First-principles data

compound & case & theory & ²⁷Al quadrupolar coupling constant [MHz] & N↑ − N↓ in the atom's Voronoi cell [electrons] \\
\hline
AlN & Re on the Al site (ReAl), charge -1, spin 5/2, about C3v symmetry, nucleus: Al with 4 N at 1.85 to 1.90 Å, 3.02 Å from the atom with the most spin, mean of 9 alike & r2SCAN on HSE06 geometries & -3.68 & 0.042 \\